Calculated properties

Crystal & Symmetry & Case & Functional & Remark & Result \\
\hline
3C-SiC & F-43m & O on C's site next to a vacancy of Si, 3C polytype, charge 0, spin 1, about C3v symmetry & HSE & - & summed spin population Σρ(C) 1.92 electrons; summed spin population Σρ(O) 0.00 electrons; summed spin population Σρ(Si) 0.08 electrons \\
neutral Si–N hydrolysis of Si(NH2)3-NH2 (Si3N4 cluster model) in water & - & associative mechanism, in pure water, 3 extra water molecules treated explicitly & ωB97M-V/C-PCM//B3LYP-D4 & this method missed its lab check & Gibbs free energy of the reactant complex relative to the separated reactants at 25 °C 20.9 kJ/mol; ΔG_TS1 relative to the sum of the isolated reactants (Si–O bond making, T = 25 °C) 78.3 kJ/mol; ΔG(INT1, adduct) at 25 °C relative to separated reactants 10.2 kJ/mol; ΔG of the second intermediate vs. separated reactants (adduct, 25 °C) 4.6 kJ/mol; free energy of the second transition state (Si–N bond breaking) relative to the isolated reactants at 25 °C 5.9 kJ/mol; relative Gibbs energy of the post-reaction complex (25 °C, separated reactants as zero) -47.4 kJ/mol \\
a free-standing (100) film of 6 cation layers cut from antipolar orthorhombic (Pbca) ZrO2 & - & indexed on a 10.1 × 5.3 × 5.1 Å cell, with 2 H2O taken up on each face per 27 Å² cell & r2SCAN+rVV10 & not checked against measurements & average net cation charge from Bader analysis in cation layer 1 from the surface, mean of both surfaces 2.69 e; average net cation charge from Bader analysis in cation layer 2 from the surface, mean of both surfaces 2.68 e; average net cation charge from Bader analysis in cation layer 3 from the surface, mean of both surfaces 2.68 e \\
isolated Cu adatom on the bare GaAs(110) surface & - & - & transition-state theory on PBEsol with r2SCAN+rVV10's prefactor & the same calculation in r2SCAN+rVV10 missed its lab check on barriers; the adatom is metastable, as it's lower once it enters or rearranges the surface & Γ_hop per path in the second easiest direction at 25 °C 0.00026 s⁻¹; Γ_hop per path in the second easiest direction at 100 °C 0.38 s⁻¹; Γ_hop per path in the second easiest direction at 250 °C 1600 s⁻¹; Γ_hop per path in the second easiest direction at 400 °C 160000 s⁻¹ \\
La/Ge co-doped ZrO2 (6.25/3.12 cat.%, antipolar o-phase, Pbca) with 1.56% of its O sites vacant for charge balance & - & fully relaxed Zr29La2GeO63 supercell, one special quasi-random structure & DFT-LDA & not checked against measurements & relative energy with respect to the ferroelectric Pca2_1 phase -9.7 meV per formula unit \\
CrO2Cl2 + Al(CH3)3 → CrO2(CH3)Cl + Al(CH3)2Cl (gas-phase ligand exchange) & - & - & ωB97X-D3(BJ) & - & R_Cr–Cl (reacting bond in reactant 1) 2.11 Å; first-reactant Mayer bond order for the Cr–Cl bond that undergoes reaction 1.05; Cr Hirshfeld charge (first reactant) 0.70 e; reacting Al-C bond distance in reactant 2 1.96 Å; Mayer bond order (MBO) of the reactive Al–C bond in the second reactant 1.05; Hirshfeld partial charge on the Al atom of the second reactant 0.59 e \\
amorphous In-Ga-Zn oxide (In:Ga:Zn = 2:2:1) & - & Ga atom (bonded to 4 O; 2.85 Å from the defect) at interstitial H (charge +1; as a hydroxyl; nearest metals Ga at 2.3 Å, Zn at 2.6 Å, Ga at 2.9 Å, In at 3.1 Å and Ga at 3.2 Å) & LAK on r2SCAN geometries & such values missed their lab check; a learned potential made the glass; includes a lasting rearrangement of the glass & ⁷¹Ga NMR quadrupolar coupling parameter C_Q -18.8 MHz \\
Pca2₁ HfO2 with 3.12% Ca on cation sites, compensated by vacancies on 1.56% of O sites & - & (111)-oriented film, ε = -1% (biaxial), one Hf31CaO63 special quasirandom structure, monodomain, x1 along the long cell axis, x3 along P referenced to fluorite & r²SCAN & not checked against measurements & piezoelectric strain coefficient d33,f of a clamped thin film, normal to the film plane -2.66 pm/V \\
atomic oxygen adsorbed as a layer on Ir(211) & - & lateral cell area: 1.09 nm² & RPBE//rev-vdW-DF2 & the surface itself rearranges; a forced packing, past saturation & average formation energy per adsorbed species at 20.1 per square nanometre, relative to O2 in the gas phase -0.59 eV \\
RhAl(110) slab with one Sb atom substituted at the Rh site 4.3 Å below its Al/Rh-terminated surface & - & - & rev-vdW-DF2 & - & height of Sb relative to the top atomic plane of the clean surface -4.15 Å; off-centre displacement of the antimony atom 0.19 Å; Sb–Al nearest-neighbour distance 2.73 Å; Sb–Rh nearest-neighbour distance 2.82 Å; atoms-in-molecules (AIM) charge of antimony -0.63 e; maximum relaxation distance of any host atom 0.32 Å \\
amorphous-phase InGaZnO4 & - & O atom (bonded to 2 Ga and 1 Zn; 2.76 Å from the defect) at an O vacancy holding one H (charge -1; as H on metal; the missing O was bonded to 2 Ga and 1 Zn; nearest metals Ga at 1.9 Å, Zn at 2.5 Å, Ga at 2.9 Å, Ga at 3.1 Å and In at 3.6 Å) & r²SCAN & not checked against measurements; a learned potential made the glass; metals trap two of the electrons, and in HSE06 such forms are almost never as stable as charge +1; includes a lasting rearrangement of the glass; without the cell's charged background, about 0.2 eV higher per unit of positive charge; with the core hole its sign may differ & initial-state oxygen 1s core-electron binding energy minus its mean value in the film without defects 0.01 eV; O 1s BE shift (initial state only, same atom, defective minus pristine) 0.26 eV \\
gaseous IrO2Br2⁻ & - & singlet, anion of: dibromodioxoiridium & ωB97X-D3(BJ) & - & zero point energy (ZPE) 0.203 eV; lowest harmonic vibrational wavenumber 61 1/cm; harmonic wavenumber of the highest-frequency mode 1077 1/cm \\
Σ57 (871)[-111] symmetric tilt grain boundary in fcc Al & - & - & r²SCAN & not checked against measurements & Griffith work of fracture of the perfect crystal on the boundary planes 2.25 J/m2 \\
hcp-Ru symmetric tilt GB, GB plane (33-68), tilt axis [1-100] & - & - & r²SCAN & not checked against measurements & separation work 4.93 J/m2 \\
corundum (alumina) & - & Fe_i, charge -1, spin 1/2, about C1 symmetry, nucleus: Al with 4 O at 1.79 to 2.04 Å and 1 Fe at 2.16 Å, 2.16 Å from the atom with the most spin & HSE & this charge is never the stable one; the isotropic part lacks core polarization & ²⁷Al principal hyperfine constant A_ii (smallest in magnitude) -303 MHz; aluminum-27 A-tensor principal value ranked second by magnitude -308 MHz; principal ²⁷Al hyperfine coupling of largest magnitude -332 MHz \\
gas-phase dissociative ionization e⁻ + Rh(MeCp)(C4H6) → Rh(C4H6) + MeCp⁺ + 2 e⁻ & - & ligand: butadiene & ωB97M-V//ωB97X-D3(BJ) & not checked against measurements; a ground state's spin is unsure & E_th (thermochemical, 0 K) 12.23 eV \\
Si(100)-(2×1), with one H on each dimer atom & - & ordered monolayer of the alkene C4H8 (Si-H* + R-CH=CH2 → Si-CH2CH2R*, R = ethyl), 3.38 molecules per nm², 2 per cell & r2SCAN+rVV10 on rev-vdW-DF2 geometries & not checked against measurements & energy of reaction per attached molecule starting from the unfunctionalised substrate and the gas (negative if downhill) -1.65 eV \\
gas-phase ion-pair formation e⁻ + MgHEt → MgEt⁺ + H⁻ + e⁻ & - & - & PBE0-D3(BJ)//ωB97X-D3(BJ) & not checked against measurements & E_th (thermochemical, 0 K) 8.64 eV \\
the gas-phase reaction Mn(SiH3)(CO)5 → Mn(SiH3)(CO)4 + CO & - & - & a collision-limit estimate on PBE0-D3(BJ) & not checked against measurements & log10 of an upper bound on the high-pressure rate constant in s⁻¹ at 200 °C -3.1; log10 of an upper bound on the high-pressure rate constant in s⁻¹ at 300 °C 0.6; log10 of an upper bound on the high-pressure rate constant in s⁻¹ at 400 °C 3.2 \\
AlF on W(110) & - & lateral cell area: 1.14 nm² & rev-vdW-DF2 & - & work function for an areal density of 0.9 adsorbates per nm² 5.51 eV; mean Bader partial charge summed over each adsorbate, at 0.9 adsorbates per square nanometer 0.55 e; work function for an areal density of 7.0 adsorbates per nm² 4.82 eV; mean Bader partial charge summed over each adsorbate, at 7.0 adsorbates per square nanometer 0.58 e; work function for an areal density of 8.8 adsorbates per nm² 5.47 eV; mean Bader partial charge summed over each adsorbate, at 8.8 adsorbates per square nanometer 0.62 e \\
antipolar orthorhombic Pbca HfO2 with a beryllium cation fraction of 9.38% and a compensating oxygen-vacancy concentration of 4.69% of O sites & - & fully relaxed Hf29Be3O61 supercell, one special quasi-random structure & GGA-PBEsol & not checked against measurements & calculated bandgap energy (counting any defect levels) 3.97 eV \\
amorphous SiO2 with 2.1 OSiMe3 and 2.1 OH per nm² & - & band of the antisymmetric C-H stretch of CH3 bonded to Si (18 modes per cell), 1.5 nm² cell & GGA-PBEsol & one small patch, and a learned potential made the glass & bond length averaged over the stretching bonds 1.103 Å \\
fluorinated anatase TiO2 (101) slab with 10.3 F atoms per square nanometre & - & reaction TiCl3* + F* + HCl(g) → TiCl4* + HF(g) at a top Ti atom (originally bonded to 4 O and 2 F), A = 1.16 nm² per surface cell & r2SCAN+rVV10 & not checked against measurements; a state may be metastable & reaction energy ΔE for taking up the ligand 0.33 eV \\
asymmetric 68° (1 -3 10)/(1 -1 -6) bicrystal boundary in Ru2Al3 (Os2Al3 prototype) & - & - & RPBE & not checked against measurements; a lower structure may exist & grain boundary formation energy 1.41 J/m2 \\
the gas-phase dissociative ionization e⁻ + SiF2(NCO) → SiF2⁺ + NCO + 2 e⁻ & - & - & ωB97M-V//ωB97X-D3(BJ) & not checked against measurements & E_th (thermochemical, 0 K) 13.56 eV \\
the gas-phase reaction Cu(Me-amd) → CuH + CH3NC(CH3)NCH2 & - & Me-amd: N,N'-dimethylacetamidinate & RPBE//PBE0-D3(BJ) & not checked against measurements & reaction enthalpy Δ_rH at T = 298 K 108.0 kJ/mol \\
Mo(PF3)4* → Mo(PF3)3* + PF3* on Mo(110) & - & - & optB88-vdW//rev-vdW-DF2 & this method puts whole depositions too far uphill & reaction energy at infinite separation of the adsorbed species -0.64 eV \\
gadolinium- and gallium-doped Pca2_1 ZrO2 with the two dopants on 3.12% and 3.12% of the cation sites respectively and 1.56% of the O sites vacant for charge compensation & - & all stresses relaxed to zero, one SQS model Zr30GdGaO63, homogeneous (not domain-wall) switching with polar and spacer layers swapped & HSE06 on r2SCAN+rVV10 geometries & not checked against measurements & ferroelectric switching energy barrier 26.8 meV per formula unit \\
amorphous In-Ga-Zn oxide (In:Ga:Zn = 5:1:3) & - & O atom (bonded to 1 In, 1 Ga and 2 Zn; 2.81 Å from the defect) at an O vacancy holding one H (charge -1; as H on metal; the missing O was bonded to 2 In, 1 Ga and 1 Zn; nearest metals In at 1.8 Å, In at 1.9 Å, In at 2.7 Å, In at 3.3 Å and Ga at 3.6 Å) & r²SCAN & not checked against measurements; a learned potential made the glass; it may ionize in a larger cell; metals trap two of the electrons, and in HSE06 such forms are almost never as stable as charge +1; without the cell's charged background, about 0.2 eV higher per unit of positive charge; with the core hole its sign may differ & initial-state oxygen 1s core-electron binding energy minus its mean value in the film without defects 0.39 eV; O 1s BE shift (initial state only, same atom, defective minus pristine) 0.12 eV \\
the gas-phase dissociative ionization e⁻ + CClBr2 → CBr2⁺ + Cl + 2 e⁻ & - & - & CCSD(T)//ωB97X-D3(BJ) & not checked against measurements & E_th (thermochemical, 0 K) 11.69 eV \\
amorphous indium gallium zinc oxide with an atomic ratio of In:Ga:Zn = 1:3:6 & - & Zn atom (bonded to 4 O; 2.40 Å from the defect) at interstitial H (charge +1; as a hydroxyl; nearest metals Zn at 2.4 Å, Zn at 2.5 Å, Zn at 2.6 Å, Zn at 2.8 Å and Zn at 2.9 Å) & r²SCAN & such values missed their lab check; a learned potential made the glass; includes a lasting rearrangement of the glass & C_Q(⁶⁷Zn) 12.9 MHz; EFG asymmetry parameter η 0.29 \\
first transition state in the aqueous oxidation of the Ga-Sb bond of Ga(OH)2(H2O)-SbH2 (a cluster model of GaSb) by H2O2 & - & 3 further explicit waters, etchant at 1 mol/L, multistep oxidation; at this point: Ga-O forms and H transfer & B3LYP-D4/C-PCM & - & Ga–Sb distance to the leaving group 2.615 Å; imaginary-mode frequency ν_i (magnitude) 228 1/cm; incipient Ga–O bond length 2.392 Å; entering group–reaction centre–leaving group angle 96 ° \\